Computed values

Compound & Symmetry & Case & Method & Bulk modulus B [GPa] \\
\hline
monoclinic RbBS$_{3}$ & P2$_{1}$/c & - & DFT (r2SCAN) & 19 \\
zinc-blende gallium bismide & - & - & r2SCAN+D4 & 44 \\
brownmillerite-type C2A & - & - & r2SCAN+rVV10 & 159 \\
cubic ScNi$_{3}$ & Pm$\bar{3}$m & - & DFT (r2SCAN) & 162 \\
L10 MnGa & P4/mmm & - & DFT (r2SCAN) & 100 \\
rhombohedral Mg$_{2}$Cr$_{3}$TiS$_{8}$ & R$\bar{3}$m & - & DFT (r2SCAN) & 87 \\
L12 YIn$_{3}$ & - & no spin & DFT (r2SCAN) & 61 \\
rhombohedral BaGe$_{7}$P$_{12}$ & R$\bar{3}$ & - & DFT (r2SCAN) & 46 \\
tetragonal InAlSb$_{2}$ & P$\bar{4}$m2 & - & r2SCAN+rVV10 & 52 \\
SrTiN2 & P4/nmm & - & DFT (r2SCAN) & 131 \\
Ti8C3N2 & R-3m & - & DFT (r2SCAN) & 189 \\
Heusler Pd$_{2}$TiAl & Fm$\bar{3}$m & - & DFT (r2SCAN) & 172 \\
orthorhombic yttrium indate (YInO$_{3}$) & Pnma & - & DFT (r2SCAN) & 165 \\
orthorhombic InGaAlSb$_{3}$ & Imm2 & - & r2SCAN+rVV10 & 53 \\
tetragonal MnCo$_{4}$Ge$_{6}$ & I$\bar{4}$2m & - & DFT (r2SCAN) & 146 \\
trigonal HgAs$_{2}$O$_{6}$ & P$\bar{3}$1m & - & DFT (r2SCAN) & 146 \\